According to r²SCAN, orthorhombic Sc₃Mg₂Pd₃ in Immm has a N(EF) of 0.52 per eV per atom.
At the HSE06 level, orthorhombic C₁₀H₇ClO in Pna2₁ shows a calculated lowest direct bandgap of 3.37 eV and a calculated Eg (with SOC) of 3.37 eV.